We ran DFT-r2SCAN on PdAu6Zn2 in #136 and found that its crystallographic density Dx is 15.93 g/cm^3, its energy relative to competing phases is 29 meV atom⁻¹, its E_coh per atom is 3.24 eV per atom and its total density of states (TDOS) at EF is 0.25 per eV per atom.